Simulation summary

Calculations on As at the In position (AsIn) in ZB InP (net spin 0 μB at charge +2 and 1 μB at charge +1) with r²SCAN + one-dimensional multiphonon theory with HSE06 coupling (remark: from an extrapolated curve; other routes probably dominate; such values missed their lab check badly, and real capture can be far faster) yield a σ$_n$ (direct multiphonon, 300 K, q = +2) of 1.1e-15 cm².
Calculations on a Nb–H defect pair (Nb$_{\mathrm{Hf}}$–H$_{\mathrm{i}}$) in m-HfO$_2$ (net spin 0 μB at charge +2 and 1 μB at charge +1, in a metastable form at charge +1) with HSE06 + one-dimensional multiphonon theory (remark: the pair isn't bound at some charges; from an extrapolated curve; other routes probably dominate; such values missed their lab check badly, and real capture can be far faster) yield a σ$_n$ (direct multiphonon, 300 K, q = +2) of 1.8e-17 cm², a σ$_n$ (direct multiphonon, 150 K, q = +2) of 1.6e-17 cm², a σ$_n$ (direct multiphonon, 450 K, q = +2) of 3.4e-17 cm², a C$_n$ (300 K, direct multiphonon capture, defect charge q = +2 before capture) of 1.6e-10 cm³/s and an activation energy of the electron capture cross-section near 300 K, charge state +2 of 0.03 eV.
With DD-r²SCAN + one-dimensional multiphonon theory with HSE06 coupling, we obtain for P on N's site next to interstitial Ga in wurtzite GaN in P63mc (net spin 1 μB at charge +2 and 0 μB at charge +1) (remark: one charge is never the lowest (negative U); such values missed their lab check badly, and real capture can be far faster) a σ$_n$ (direct multiphonon, 300 K, q = +2) of 5.3e-15 cm².
With HSE06 + one-dimensional multiphonon theory, we obtain for N at the O position (NO) in θ-Al$_2$O$_3$ in No. 12 (on the O site with 4 Al neighbours at a mean 1.93 Å, net spin 1 μB at charge 0 and 0 μB at charge -1, in a metastable form at charge 0) (remark: the carrier changes its orbital on the way; from an extrapolated curve; near or past the s-wave limit, so it only shows fast capture; such values missed their lab check badly, and real capture can be far faster) a σ$_p$ (direct multiphonon, 300 K, q = -1) of 1.7e-13 cm², a σ$_p$ (direct multiphonon, 150 K, q = -1) of 3.3e-13 cm², a σ$_p$ (direct multiphonon, 450 K, q = -1) of 1.2e-13 cm², a hole trapping coefficient at room temperature via direct multiphonon emission, trap charge state -1 prior to capture of 7.9e-07 cm³/s and an apparent activation energy E$_σ$ for hole capture at charge -1, from the cross-section near 300 K of -0.02 eV.
Calculations on a Zr–vacancy defect pair (ZrGa–VO) in β-Ga$_2$O$_3$ in No. 12 (on the Ga site with 6 O neighbours at a mean 2.00 Å and the O site with 3 Ga neighbours at a mean 1.87 Å, net spin 1 μB at charge +2 and 0 μB at charge +1, in a metastable form at charge +2) with DD-r²SCAN + one-dimensional multiphonon theory with HSE06 coupling (remark: one charge is never the lowest (negative U); the pair isn't bound at some charges; other routes probably dominate; such values missed their lab check badly, and real capture can be far faster) yield a σ$_n$ (direct multiphonon, 300 K, q = +2) of 6.4e-18 cm².
With DD-r²SCAN + one-dimensional multiphonon theory with HSE06 coupling, we obtain for Ti at the Hf position (TiHf) in HfO$_4$Zr in No. 7 (net spin 0 μB at charge 0 and 1 μB at charge -1) (remark: from an extrapolated curve; such values missed their lab check badly, and real capture can be far faster) a σ$_n$ (direct multiphonon, 300 K, q = 0) of 3.7e-18 cm².
With HISS + one-dimensional multiphonon theory with HSE06 coupling, we obtain for Co on a lattice site (CoC) in diamond (C) (net spin 2 μB at charge -1 and 3 μB at charge -2) (remark: other routes probably dominate; such values missed their lab check badly, and real capture can be far faster) a σ$_n$ (direct multiphonon, 300 K, q = -1) of 1.6e-24 cm².
Calculations on Pt at the Zr position (PtZr) in baddeleyite (O$_2$Zr) (net spin 1 μB at charge -3 and 0 μB at charge -4, in a metastable form at charge -4) with HISS + one-dimensional multiphonon theory with HSE06 coupling (remark: one charge is never the lowest (negative U); it has rearranged away from the named sites; a lower electronic state was found; the repulsion is overstated; such values missed their lab check badly, and real capture can be far faster) yield a σ$_n$ (direct multiphonon, 300 K, q = -3) of 1.5e-22 cm².
Calculations on F at the O position (FO) in A-type La$_2$O$_3$ (on the O site with 6 La neighbours at a mean 2.73 Å, net spin 0 μB at charge +1 and 1 μB at charge 0) with HSE06 + one-dimensional multiphonon theory (remark: from an extrapolated curve; other routes probably dominate; such values missed their lab check badly, and real capture can be far faster) yield a σ$_n$ (direct multiphonon, 300 K, q = +1) of 5.5e-15 cm², a σ$_n$ (direct multiphonon, 150 K, q = +1) of 1.6e-15 cm², a σ$_n$ (direct multiphonon, 450 K, q = +1) of 9.5e-15 cm², a C$_n$ (300 K, direct multiphonon capture, defect charge q = +1 before capture) of 6.3e-08 cm³/s and an activation energy of the electron capture cross-section near 300 K, charge state +1 of 0.04 eV.
With HISS + one-dimensional multiphonon theory with HSE06 coupling, we obtain for Mg on Si's site next to interstitial F in 4H-SiC in P63mc (on the quasi-cubic site of Si, net spin 1 μB at charge 0 and 0 μB at charge -1) (remark: from an extrapolated curve; other routes probably dominate; such values missed their lab check badly, and real capture can be far faster) a σ$_p$ (direct multiphonon, 300 K, q = -1) of 2e-16 cm².
Calculations on Re on Sn's site in cassiterite (SnO2) (net spin 0 μB at charge +3 and 1 μB at charge +2) with HSE06 + one-dimensional multiphonon theory (remark: other routes probably dominate; such values missed their lab check badly, and real capture can be far faster) yield a σ$_n$ (direct multiphonon, 300 K, q = +3) of 4.2e-20 cm², a σ$_n$ (direct multiphonon, 150 K, q = +3) of 7.7e-21 cm², a σ$_n$ (direct multiphonon, 450 K, q = +3) of 2.8e-19 cm², a C$_n$ (300 K, direct multiphonon capture, defect charge q = +3 before capture) of 1e-12 cm³/s and an activation energy of the electron capture cross-section near 300 K, charge state +3 of 0.10 eV.
With r²SCAN + one-dimensional multiphonon theory with HSE06 coupling, we obtain for a Si–vacancy defect pair (SiGa–VIn) in GaInO$_4$Zn in No. 10 (with its cations ordered, on the In site with 6 O neighbours at a mean 2.19 Å, net spin 2 μB at charge 0 and 1 μB at charge -1) (remark: one charge is never the lowest (negative U); the same atoms are lower as another defect; from an extrapolated curve; such values missed their lab check badly, and real capture can be far faster) a σ$_n$ (direct multiphonon, 300 K, q = 0) of 8e-22 cm².
Calculations on K on Al's site in wurtzite AlN in P63mc (net spin 1 μB at charge -1 and 0 μB at charge -2) with HISS + one-dimensional multiphonon theory with HSE06 coupling (remark: from an extrapolated curve; other routes probably dominate; such values missed their lab check badly, and real capture can be far faster) yield a σ$_p$ (direct multiphonon, 300 K, q = -2) of 6.8e-20 cm².
Calculations on Os at the Ti position (OsTi) in rutile O$_2$Ti (net spin 0 μB at charge +4 and 1 μB at charge +3) with r²SCAN + one-dimensional multiphonon theory with HSE06 coupling (remark: an unsure charge correction; depends on the cell's size; from an extrapolated curve; other routes probably dominate; such values missed their lab check badly, and real capture can be far faster) yield a σ$_n$ (direct multiphonon, 300 K, q = +4) of 4.5e-20 cm².
With HISS + one-dimensional multiphonon theory with HSE06 coupling, we obtain for Co at the Hf position (CoHf) in HfO$_4$Si in No. 141 (net spin 4 μB at charge -1 and 3 μB at charge -2) (remark: a real capture probably passes through an excited state; from an extrapolated curve; other routes probably dominate; depends on where the coupling is taken; such values missed their lab check badly, and real capture can be far faster) a σ$_p$ (direct multiphonon, 300 K, q = -2) of 1.6e-19 cm².
With r²SCAN + one-dimensional multiphonon theory with HSE06 coupling, we obtain for Mo at the Ti position (MoTi) in tetragonal O$_3$SrTi in No. 140 (net spin 1 μB at charge +1 and 2 μB at charge 0) (remark: the carrier changes its orbital on the way; depends on the cell's size; may include a distortion of the host itself; from an extrapolated curve; other routes probably dominate; such values missed their lab check badly, and real capture can be far faster) a σ$_p$ (direct multiphonon, 300 K, q = 0) of 6.2e-21 cm².